First-principles data

r²SCAN+rVV10 gives a Pca2_1 Hf0.5Zr0.5O2 (011) slab in vacuum (6 cation layers) (polarization along the c axis, alternating Hf/Zr layers, per 37 Å² surface cell: 3 adsorbed H2O per side, 1 H⁺ moved from the positive to the negative side) (remark: not checked against measurements; the bare film is only metastable) an energy change from the bare film (per cell, taking up H2O, negative if favorable) of -10.339 eV.